Simulation summary

Q: What does WC give for MgCrF5 [C2/c] (spins up-up-down-down)?
A: The maximum local spin moment is 2.316 Bohr magnetons and the E − E(FM start) is 1.864 meV per Cr atom.

Q: What does PET-OMat-S (machine-learned potential) give for rhombohedral ScNaTe2 [#166]?
A: The lowest optical-branch frequency at the BZ center (negative for an imaginary mode) is 87.84 cm⁻¹.

Q: What does DFT-r2SCAN give for monoclinic BiInSe2 [#12]?
A: The lattice parameter along the a axis is 17.55 Å, the unit cell dimension b is 4.138 Å, the lattice constant c is 6.808 Å, the D_calc is 6.474 g/cc, the avg. NN distance r_NN is 2.755 Å and the β angle of the conventional unit cell is 91.75 deg.

Task: estimate the DFT-r2SCAN result for triclinic SnHgCd2Te4 [#1].
Answer: heat of formation -0.3 eV atom⁻¹

Q: What does DFT-PBEsol give for hexagonal AlCo3Sc2 [#194]?
A: The heat of formation is -0.5 eV atom⁻¹.

Q: What does DFT-r2SCAN give for tetragonal AlCd2AgTe4 [#121]?
A: The bulk modulus B is 44 GPa.

Task: estimate the DFT-PBEsol result for hexagonal Zr3YN4 [#194] (remark: without LO-TO splitting).
Answer: highest phonon wavenumber at q = 0 (without LO–TO splitting) 535 cm⁻¹

Task: estimate the GW (G0W0 from r2SCAN) result for 2H-YCuO2 [P63/mmc] (-1.5% biaxial strain in the (0001) plane).
Answer: calculated E_g 3.7 eV
When unstrained YCuO2 (phase not stated) is measured, the optical gap is 3.5 eV.

Q: What does rVV10 give for BaCaRuInO6 [F-43m] (remark: not the ground state)?
A: The cell volume per atom is 14 Å3/atom.

Task: estimate the TM result for KTiTe2 [R3m].
Answer: density of states within about 0.2 eV of the Fermi energy 0.477 states/eV per atom, mean Fermi velocity ⟨v_F⟩ 1.383 10⁵ m/s, spin polarization near the Fermi level 89.42 % and maximum local spin moment 0.843 Bohr magnetons

Task: estimate the PBEsol+DMFT result for CoGaAl2 [Cmcm] (-2% biaxial strain in the (010) plane).
Answer: maximum PM-phase persistent d-shell moment 0.142 Bohr magnetons, highest instantaneous on-site magnetic moment of the d electrons 1.315 Bohr magnetons and QP mass enhancement 1.248

Task: estimate the DFT-PBEsol result for rhombohedral NiPtZr2Ge2 [#160].
Answer: bulk modulus B 154 GPa

Task: estimate the DFT-r2SCAN result for rhombohedral ordered In0.6Ga0.4P0.4Sb0.6 [#160].
Answer: cell volume per atom 29 Å3/atom

Task: estimate the r2SCAN+rVV10+SOC result for rhombohedral C4Cl3CoO4Pb [#146].
Answer: cell volume per atom 20 Å3/atom

Task: estimate the DFT-r2SCAN result for rhombohedral K3TeO3F3 [#146].
Answer: effective mass of electrons 0.77 mₑ

Task: estimate the DFT-r2SCAN result for orthorhombic Ga6Zr5 [#65].
Answer: heat of formation -0.7 eV atom⁻¹

Q: What does DFT-HSE06 give for rhombohedral ordered Lu2Sn1.5Ge0.5O7 [#166]?
A: The heat of formation is -2.7 eV atom⁻¹.

Task: estimate the optPBE-vdW result for monoclinic ZrPt2TeSe5 [#8].
Answer: cell volume per atom 26 Å3/atom

Task: estimate the HSEsol result for tetragonal lanthanum disilicide [#141] (cell parameters taken from YSi2).
Answer: calculated E_g 0.0 eV
As measured, unstrained LaSi2 (tetragonal, I41/amd) has a band gap of 0 eV (a metal, no gap).

Task: estimate the DFT-PBEsol result for orthorhombic LiPd3La4 [#25].
Answer: cell volume per atom 25 Å3/atom

Q: What does DFT-PBEsol give for ZrRhPdCo [Pmmm]?
A: The density of states within about 0.2 eV of the Fermi energy is 0.880 states/eV per atom, the mean Fermi velocity ⟨v_F⟩ is 3.016 10⁵ m/s, the spin polarization near the Fermi level is -56.53 %, the Voigt–Reuss–Hill shear modulus is 98.32 GPa, the E_Hill is 253.6 GPa and the maximum local spin moment is 1.298 Bohr magnetons.

Q: What does r2SCAN+D3(BJ) give for VWS2Se2 [P-3m1]?
A: The D_calc is 6.664 g/cc, the avg. NN distance r_NN is 2.421 Å, the lattice parameter along the a axis is 3.238 Å, the lattice constant c is 25.07 Å and the mean V-site bond distance (CN = 6) is 2.417 Å.

Q: What does DFT-r2SCAN give for cubic AlFeRu2 [#225] (-0.8% (110) biaxial strain) (remark: not the ground state)?
A: The cell volume per atom is 13 Å3/atom.

Task: estimate the PBEsol+DMFT result for MnZn7 [R-3m].
Answer: maximum PM-phase persistent d-shell moment 2.347 Bohr magnetons and highest instantaneous on-site magnetic moment of the d electrons 2.777 Bohr magnetons

Q: What does DFT (LDA) give for orthorhombic NiOBr [#59] (cell parameters taken from TiOBr)?
A: The magnetization M is 0.0 Bohr magnetons per atom.

Task: estimate the evGW0@r2SCAN result for triclinic Al4B2N2As3P [#1] (pressure: 15 GPa) (remark: doubtful).
Answer: calculated E_g 0.7 eV

Q: What does BEEF-vdW give for rhombohedral MoZr4N5 [#166]?
A: The heat of formation is -1.4 eV atom⁻¹.

Task: estimate the WC result for B2 AlIr (pressure: 12 GPa).
Answer: density of states within about 0.2 eV of the Fermi energy 0.265 states/eV per atom and mean Fermi velocity ⟨v_F⟩ 4.522 10⁵ m/s

Q: What does DFT-r2SCAN give for rhombohedral AlNi3Mn2S8 [#166]?
A: The magnetization M is 0.5 Bohr magnetons per atom.

Q: What does DFT-r2SCAN give for hexagonal BaHOBr [#186] (cell parameters taken from SrHOBr)?
A: The bulk modulus B is 58 GPa.

Q: What does DFT-PBEsol give for Tl4MnSnF12 [R-3m] (-0.5% biaxial strain in the (0001) plane)?
A: The harmonic mean of the directional hole effective masses is 2.436 mₑ, the maximum local spin moment is 2.678 Bohr magnetons, the E(ε) − E(0) is 0.232 meV/atom and the mean in-plane stress σ_∥ (positive = tensile) is -0.145 GPa.

Task: estimate the DFT-PBEsol result for cubic Ni7Mn [#229].
Answer: D_calc 9.024 g/cc, avg. NN distance r_NN 2.405 Å, lattice parameter along the a axis 5.555 Å and mean Ni-site bond distance (CN = 8) 2.405 Å